We ran DFT-r2SCAN on Ba2PtAg (space group P21/m, No. 11) and found that its 5p orbital population per Ba atom (occupied states) is 6.0, its centroid of the occupied Ba 5p PDOS (E_F = 0) is -14.19 eV, its 5d orbital population per Pt atom (occupied states) is 9.5, its centroid of the occupied Pt 5d PDOS (E_F = 0) is -2.66 eV, its 4d orbital population per Ag atom (occupied states) is 9.9 and its centroid of the occupied Ag 4d PDOS (E_F = 0) is -5.14 eV.
We ran DFT-r2SCAN on Zr2AgC (space group R-3m, No. 166) and found that its zirconium 4d density of states at the Fermi energy per eV per zirconium atom is 0.84, its silver 4d density of states at the Fermi energy per eV per silver atom is 0.068 and its carbon 2p density of states at the Fermi energy per eV per carbon atom is 0.10.
When RbNaCd3S4 (space group Cm, No. 8) is calculated with DFT-HSE06, the calculated energy band gap is 2.36 eV.
When cubic Laves phase ThIr2 is calculated with DFT-r2SCAN, the mean Bader atomic volume of thorium is 19.4 Å³ and the mean Bader atomic volume of iridium is 18.6 Å³.
We ran DFT-r2SCAN on Ca4PuH10 (space group R-3m, No. 166) and found that its m(Pu) is 4.47 Bohr magnetons.
When Ca3Cu2Zn7 (space group R-3m, No. 166) is calculated with DFT-r2SCAN, the electronic density of states at the Fermi level N(E_F) is 0.47 per eV per atom.
We ran DFT-r2SCAN on the Mössbauer signal from 193Ir nuclei in YRh2Ir3 (space group P6/mmm, No. 191) and found that its Ir IS vs. Ir metal is 1.21 mm/s.
We ran DFT-HSE06 on Ba3Zr2Se7 (space group I4/mmm, No. 139) and found that its calculated E_g^dir is 1.10 eV and its bandgap calculated with spin–orbit coupling (SOC) is 0.72 eV.